{"formula": "hexagonal CaNi2Rh3", "sg": "P6/mmm, #191", "case": "(21-31) face, ISPIN = 1", "xc": "DFT (r2SCAN)", "surface energy σ [J m-2]": 1.9}
{"formula": "Cd5Be2O7", "sg": "Cc", "xc": "G0W0 with spin-orbit coupling", "theoretical band-gap energy [eV]": 2.3}
{"formula": "BaSr2Sn2O7", "sg": "P42/mnm", "case": "(111) surface", "xc": "DFT (r2SCAN)", "surface energy σ [J m-2]": 1.1}
{"formula": "rhombohedral K8HfNb7O24", "sg": "R3m, #160", "xc": "DFT (r2SCAN)", "mass per unit volume [g/cm³]": 4.82, "energy relative to competing phases [meV atom⁻¹]": 14, "cohesive energy [eV per atom]": 5.93, "electronic DOS g(E_F) [per eV per atom]": 0.21}